Calculated properties

Task: estimate the r2SCAN+U result for MgTi₂VO₆ (R3, no. 146).
Answer: mean Mg on-site force constant 174 N/m, mean Ti on-site force constant 332 N/m, mean V on-site force constant 241 N/m and mean O on-site force constant 201 N/m

Q: What does r2SCAN meta-GGA give for Sc₂Se₃ (scandium sesquiselenide) (Immm, no. 71)?
A: The mean Sc on-site force constant is 112 N/m and the mean Se on-site force constant is 104 N/m.

Task: estimate the r2SCAN+U result for V₂MoF₈ (C2/m, no. 12).
Answer: mean V on-site force constant 294 N/m, mean Mo on-site force constant 386 N/m and mean F on-site force constant 118 N/m

Q: What does r2SCAN+U give for Mn(HSO4)2 (P21/c)?
A: The mean Mn on-site force constant is 138 N/m, the mean H on-site force constant is 238 N/m, the mean S on-site force constant is 1274 N/m and the mean O on-site force constant is 410 N/m.

Task: estimate the r2SCAN+rVV10 result for Mg2HgZnSe4 (I-42m).
Answer: mean Mg on-site force constant 101 N/m, mean Hg on-site force constant 69 N/m, mean Zn on-site force constant 98 N/m and mean Se on-site force constant 120 N/m

Task: estimate the r2SCAN+U result for Mg₄W₂O₉ (C2/c, no. 15).
Answer: mean Mg on-site force constant 164 N/m, mean W on-site force constant 607 N/m and mean O on-site force constant 229 N/m

Q: What does r2SCAN+rVV10 give for Cs₂GeCl₆ (caesium hexachlorogermanate) (Fm-3m, no. 225)?
A: The mean Cs on-site force constant is 33 N/m, the mean Ge on-site force constant is 213 N/m and the mean Cl on-site force constant is 76 N/m.

Task: estimate the r2SCAN meta-GGA result for GdBiO4 (C2/c).
Answer: mean Gd on-site force constant 204 N/m, mean Bi on-site force constant 422 N/m and mean O on-site force constant 172 N/m